| compound | symmetry | method | calculated band gap [eV] |
|---|---|---|---|
| Pd3C | R-3c | r²SCAN+rVV10 | 0.0 |